First-principles data

When Cu on Ga's site in β-Ga2O3 in C2/m (on the 4i site with 6 O neighbours at a mean 2.00 Å) is calculated with r²SCAN, the net atomic charge of Cu from Bader analysis, defect charge state 0 is 1.51 e and the net atomic charge of Cu from Bader analysis, defect charge state -1 is 1.26 e.
When a top Cu atom (originally bonded to 4 Cl) carrying 2 hfac (the surface has 2 Cl fewer) on CuCl2(001) (1.67 nm² cell) is calculated with r2SCAN+rVV10 (remark: a lower magnetic state may exist; its electronic state is in doubt), the atoms-in-molecules (AIM) Bader charge of Cu is 1.26 e, the Q_Bader(ligands, total) is -1.25 e, the Δz(Cu), outward positive is 4.14 angstrom and the number of remaining Cu–surface bonds is 0.0.
We ran r2SCAN+rVV10 on the added Cu atom (originally bonded to 3 Cu) carrying 1 HCOO on Cu(111) with an adatom (1.37 nm² cell) and found that its atoms-in-molecules (AIM) Bader charge of Cu is 0.34 e, its Q_Bader(ligands, total) is -0.68 e, its Δz(Cu), outward positive is -0.01 angstrom, its smallest bond length linking the copper atom to the surface is 2.36 angstrom and its number of remaining Cu–surface bonds is 3.